DFT results

| compound | system | method | remark | Ge segregation energy relative to the film centre, negative when favourable [eV per Ge] |
|---|---|---|---|---|
| free-standing Hf₀.₅Zr₀.₅O₂ slab (parent phase: antipolar orthorhombic Pbca, orientation: (001), cation layers: 6) | indexed on a 10.0 × 5.2 × 5.1 Å cell, Hf and Zr in alternate planes, bare, doped with 1 Ge for Hf per 53 Å² cell, dopants in the second cation layer | r2SCAN+rVV10 | this method missed its lab check | -0.683 |